First-principles data

compound  system  functional  remark  formation energy of the defect in the +1 charge state [eV]
F dopant at the O site of amorphous Ga-Zn-O with cation ratio Ga:Zn = 1:5  averaged across sites, EF at the CBM, relative to half the F₂ and half the O₂ energies  HSE06 (relaxed in HSE06)  a learned potential made the glass; not checked against measurements  -0.49